Calculated properties

compound & symmetry & case & theory & remark & result \\
\hline
AlN, layered hexagonal, buckling suppressed by constraint, cation-site dopants Li (16.7%) and V (16.7%) & - & stress-free, one quasi-random Al32Li8V8N48 cell & r²SCAN & not checked against measurements; a structure wasn't relaxed in its final electronic state; a structure has almost no gap, so the k-mesh may be too coarse; an electronic state is unsure; sensitive to the k-mesh or electronic state & total energy difference with respect to the wurtzite phase 39.1 meV per formula unit \\
vacant O site near the boundary between non-crystalline HfO$_2$ and non-crystalline InGaZnO$_4$ & - & 6.7 Å into the amorphous InGaZnO4 from interface 2, total charge +2, reaction: H in the O vacancy + H on a nearby anion → the vacancy + H2 & r²SCAN & one path at one site in one model; the H2 is bound to the site; the end is hardly a minimum; the reactants have a lower arrangement; not checked against measurements & reaction energy 1.17 eV \\
pseudomorphic Rh on Pt(111) & - & - & rev-vdW-DF2 & the same calculation in r2SCAN+rVV10 missed its lab check on wetting & per-atom energy of deposited monolayer 1 relative to the unstrained bulk metal (negative if the film wets the substrate) 0.36 eV; energy cost per atom of growing monolayer 2 from strain-free bulk metal -0.05 eV; energy cost per atom of growing monolayer 3 from strain-free bulk metal 0.03 eV; change in surface free energy from the first ML at 0 K, with the metal chemical potential set to the bulk metal 0.86 J/m^2; monolayer binding energy per adatom, relative to atoms in vacuum, for the first ML (> 0 if bound) 5.75 eV; energy per atom to bury the first monolayer beneath the top substrate layer -0.39 eV \\
gas-phase reaction Ta(iPr)Cl4 → TaHCl4 + propene & - & - & PBE0-D3(BJ) & - & transition-state imaginary wavenumber (magnitude) 344 cm^-1; interatomic distance between carbon and hydrogen in the transition state, for the bond that breaks 1.692 angstrom; interatomic distance between tantalum and carbon in the transition state, for the bond that breaks 2.545 angstrom; Ta-H distance of the forming bond at the TS 1.770 angstrom \\
aqueous half-reaction [Ce(HO2)(H2O)7]³⁺ + e⁻ ⇌ [Ce(HO2)(H2O)6]²⁺ + H2O & - & ligand, in any protonation state: peroxide & r²SCAN-D4/SMD//B3LYP-D4 with no outer waters and a literature proton hydration energy & the same calculation in ωB97M-V/SMD missed its lab check; the method's mean absolute error on like measurements is 0.26 V; Ce's f orbital was held fixed, which can move it by several kJ/mol & standard reduction potential vs. SHE 0.79 V \\
gas-phase dissociative ionization e⁻ + Ru(C2Me2)(CO)4 → Ru(CO)4⁺ + MeC≡CMe + 2 e⁻ & - & C2Me2: 2-butyne & B2GP-PLYP-D3(BJ)//ωB97X-D3(BJ) & not checked against measurements & thermodynamic threshold (T = 0 K) 8.91 eV \\
aqueous-phase scission of the hafnium–oxygen bond in Hf(OH)$_3$-OHf(OH)$_3$ (a molecular model for HfO$_2$) by the F⁻ ion & - & 1 further explicit water, etchant at 1 mol/L, a path on which the metal first binds the new group & ωB97M-V/SMD//B3LYP-D4 & this method missed its lab check; includes the metal's uptake of water; the metal may hold too few waters; with so few waters the separated reactants lie too high, so the etchant seems too reactive; forms with a further bridge, which can be much lower, were left out & G$_{rel}$ of the reactant complex (RC) at 25 °C, with the infinitely separated reactants set to zero -37.4 kJ/mol; ΔG of TS1 for Hf-F bond formation at 25 °C with respect to the separate reactants -33.5 kJ/mol; ΔG(INT1) at 25 °C relative to separated reactants (scissile bond intact, incoming non-water ligand coordinated to the metal) -105.7 kJ/mol; Gibbs energy ΔG of transition state 2 (transfer of hydrogen) relative to the infinitely separated reactants at 25 °C -47.4 kJ/mol; Gibbs free energy of the second intermediate (bond intact, new non-water ligand on the metal) relative to the separated reactants at 25 °C -107.7 kJ/mol; free energy at 25 °C of the third activated complex (cleavage of the Hf-O bond) with the separated reactants taken as zero -43.5 kJ/mol \\
gas-phase WHCl$_2$ fragmenting into WHCl and atomic chlorine & - & - & ωB97M-V//ωB97X-D3(BJ) & not checked against measurements & ΔE$_{diss}$(0 K) 4.53 eV \\
non-crystalline InGaZnO$_4$ formed by cooling at 3 kelvin per picosecond & - & O atom (neighbours In at 2.29 Å (which has 6 O), Zn at 2.29 Å (4 O), In at 2.29 Å (5 O), In at 2.32 Å (5 O), In at 2.34 Å (6 O); 2.82 Å from the defect) at an O vacancy (charge +1; the missing O was bonded to 2 In and 1 Ga; nearest metals In at 2.0 Å, Ga at 2.0 Å, In at 2.1 Å, Ga at 3.3 Å and Zn at 3.5 Å) & LAK on r²SCAN geometries & a learned potential made the glass; it may ionize in a larger cell; this form is never the stable one in HSE06 & N$_s$↑ − N$_s$↓ in the atom's PAW sphere 0.011 electrons; atomic p spin population (PAW sphere) 0.084 electrons \\
2H-WS$_2$ & P6$_3$/mmc & complex formed by a C-for-S substitution and a vacancy on the W sublattice, 2H polytype, at the measured lattice, charge -2, atom: C with 2 S at 1.79 Å and 2 W at 2.13 to 2.25 Å, part of the defect & PBEsol ΔSCF on r²SCAN geometries & such values missed their lab check & ΔE$_B$(C 1s) relative to C_S (q = -2) 2.30 eV \\
Zr(NEtMe)4 adsorbed on Ru(0001), with a quarter layer of O in hcp hollows (2×2) & - & coverage 0.57 per nm², intact & rev-vdW-DF2 & not checked against measurements & adsorption energy E$_{ads}$ (negative = exothermic) -2.34 eV \\
Si(100)-(2×1) with the dangling bond of each dimer atom saturated by H & - & band of the skeletal bend at Si bonded to C, two O and Si (mixed with the skeletal bend at CH2 bonded to two C; the lower in wavenumber of 2 such; one mode per cell) at the reacting site after the step Si-H* + Si(nPr)(OMe)3 → Si-Si(nPr)(OMe)2* + MeOH, 1.2 nm² cell & rev-vdW-DF2 & the product may have lower forms; less sure, as it couples to atoms that were held & harmonic frequency ω 293 cm^-1 \\